formula & symmetry & system & functional & remark & result \\
\hline
LaAgSeSO8 & #156 & - & DFT-PBEsol & - & computed smallest direct gap 2.507 eV \\
chalcopyrite CdSiAs2 & - & - & DFT-PBEsol & - & onset of strong absorption (10 per μm) 1.726 eV; reflectance at 589 nm 46.12 %; refractive index at 589 nm 4.663; extinction coefficient at 589 nm 1.596; refractive index at 193 nm 1.237; extinction coefficient at 193 nm 2.432 \\
SrCuMnGe2 & F222 & I-4m2 order & DFT-HSE06 & - & density of states within about 0.4 eV of the Fermi level 0.196 states/eV per atom; spin polarisation near the Fermi level 43.06 %; largest spin moment on one atom 4.017 μB \\
HfTaSi & P-62m & on the lattice of HfMoSi & DFT-r2SCAN & - & mean distance to the nearest neighbour 2.622 Å; mean distance from the Ta site to its 4 nearest neighbours 2.575 Å \\
Hf4AuCuC2 & #187 & - & MACE-MPA-0 (machine-learned potential) & - & bulk modulus 125 GPa \\
Pu2InGe & #123 & - & PBEsol+SOC & not the ground state & magnetic moment 0.00 μB/atom \\
Pt4Cd3Al & #139 & using the Pt4Zn3Al cell parameters & SevenNet-0 (machine-learned potential) & - & shear modulus (Hill average) 54.53 GPa; Young's modulus (Hill average) 153.5 GPa; elastic constant C11 320.5 GPa; elastic constant C12 231.8 GPa; elastic constant C13 271.7 GPa; elastic constant C33 312.8 GPa \\
GdCoPbSi2 & #42 & - & DFT-HSE06 & - & density of states within about 0.4 eV of the Fermi level 0.281 states/eV per atom; spin polarisation near the Fermi level 3.98 %; largest spin moment on one atom 7.130 μB \\